First-principles data

With RPBE on r2SCAN geometries, we obtain for a Pt(Al) center in NiAl [Pm-3m] (remark: not checked against measurements) a dissolution energy of Pt with elemental bulk Pt and Al as reference states of 0.64 eV.
Calculations on one NH3 molecule in amorphous SiOCN with 11% H (modelled as Si40O40N18C10H14) (at one cell's lowest site, centred 2.33 Å from the nearest atom of the undisturbed glass, closest contact N to Si 2.01 Å) with PBE0-D3(BJ) on r2SCAN+rVV10 geometries (remark: not checked against measurements; the glass is a bond-switching model) yield an incorporation energy relative to the isolated gas species (negative if bound) of -0.89 eV.
With optB86b-vdW on r2SCAN geometries, we obtain for a Si(N) center in Ti2AlN [P63/mmc] (remark: not checked against measurements) a heat of solution of silicon (references: bulk Si, N2) of 5.81 eV.
With PBEsol on r2SCAN geometries, we obtain for a Ti(Nb) center in Nb [Im-3m] (remark: not checked against measurements) a solution energy of Ti relative to bulk Ti of 0.07 eV.